First-principles data

Ba2 In1 Ir2 (C2/c, no. 15) was studied in r²SCAN, where its theoretical band gap equals 0.00 eV.